When Cs3Bi7Se12 in No. 8 is calculated with r2SCAN+rVV10, the mean atoms-in-molecules (AIM) charge on Cs is 0.80 e, the mean atoms-in-molecules (AIM) charge on Bi is 1.14 e and the mean atoms-in-molecules (AIM) charge on Se is -0.86 e.
When SrCuMnTe3 in No. 11 is calculated with r2SCAN+rVV10, the mean atoms-in-molecules (AIM) charge on Sr is 1.45 e, the mean atoms-in-molecules (AIM) charge on Cu is 0.14 e, the mean atoms-in-molecules (AIM) charge on Mn is 1.02 e and the mean atoms-in-molecules (AIM) charge on Te is -0.87 e.
We ran r²SCAN on TiNbC in No. 156 and found that its mean atoms-in-molecules (AIM) charge on Ti is 1.33 e, its mean atoms-in-molecules (AIM) charge on Nb is 0.62 e and its mean atoms-in-molecules (AIM) charge on C is -1.95 e.
When La4Ru2Ag3 in C2/c is calculated with r²SCAN, the mean atoms-in-molecules (AIM) charge on La is 1.19 e, the mean atoms-in-molecules (AIM) charge on Ru is -1.20 e and the mean atoms-in-molecules (AIM) charge on Ag is -0.79 e.
We ran r²SCAN on W4Mo4Cr in No. 69 and found that its mean atoms-in-molecules (AIM) charge on W is -0.17 e, its mean atoms-in-molecules (AIM) charge on Mo is 0.08 e and its mean atoms-in-molecules (AIM) charge on Cr is 0.39 e.
When NiRuIr4 in No. 47 is calculated with r²SCAN, the mean atoms-in-molecules (AIM) charge on Ni is 0.30 e, the mean atoms-in-molecules (AIM) charge on Ru is 0.28 e and the mean atoms-in-molecules (AIM) charge on Ir is -0.14 e.
When Ti2Pd4Cu3 in No. 12 is calculated with r²SCAN, the mean atoms-in-molecules (AIM) charge on Ti is 1.53 e, the mean atoms-in-molecules (AIM) charge on Pd is -0.68 e and the mean atoms-in-molecules (AIM) charge on Cu is -0.12 e.
We ran r²SCAN on La3Rh2PdIn3 in P-62m and found that its mean atoms-in-molecules (AIM) charge on La is 1.40 e, its mean atoms-in-molecules (AIM) charge on Rh is -1.37 e, its mean atoms-in-molecules (AIM) charge on Pd is -1.12 e and its mean atoms-in-molecules (AIM) charge on In is -0.11 e.
We ran r²SCAN on C15 LaNi2 in Fd-3m and found that its mean atoms-in-molecules (AIM) charge on La is 1.12 e and its mean atoms-in-molecules (AIM) charge on Ni is -0.56 e.
When NiRhSn2 in No. 58 is calculated with r²SCAN, the mean atoms-in-molecules (AIM) charge on Ni is -0.33 e, the mean atoms-in-molecules (AIM) charge on Rh is -0.80 e and the mean atoms-in-molecules (AIM) charge on Sn is 0.57 e.
When PZT 75/25 in No. 8 is calculated with r²SCAN, the mean atoms-in-molecules (AIM) charge on Pb is 1.38 e, the mean atoms-in-molecules (AIM) charge on Zr is 2.66 e, the mean atoms-in-molecules (AIM) charge on Ti is 2.30 e and the mean atoms-in-molecules (AIM) charge on O is -1.32 e.
We ran r²SCAN on RhCu2Zn5 in I4/mmm and found that its mean atoms-in-molecules (AIM) charge on Rh is -0.70 e, its mean atoms-in-molecules (AIM) charge on Cu is -0.17 e and its mean atoms-in-molecules (AIM) charge on Zn is 0.21 e.